Q: What does PBEsol+SOC give for CsCl-type RhMn (+1.6% biaxial strain parallel to (110))?
A: The magnetic moment per atom is 2.05 μB per atom.

Task: estimate the PET-OMAD-S (machine-learned potential) result for GaSc3O [Pm-3m].
Answer: longitudinal sound velocity vl (polycrystalline) 6.444 km s⁻¹, polycrystalline shear wave velocity 3.714 km s⁻¹ and Debye temperature from elastic constants 488.4 K